DFT results

[SCAN+rVV10] hexagonal In₂PAs (space group #187) (remark: doubtful: it includes the strain energy of another functional's geometry): E_rel (reference: P3̄m1 ordering, 12% unlike pairs) = -0.314 meV/atom
[vdW-DF-cx] trigonal TiNbC (space group #156), P3m1 order with 50% unlike pairs (remark: doubtful: it includes the strain energy of another functional's geometry): E_rel (reference: P3̄m1 ordering, 12% unlike pairs) = 1.023 meV/atom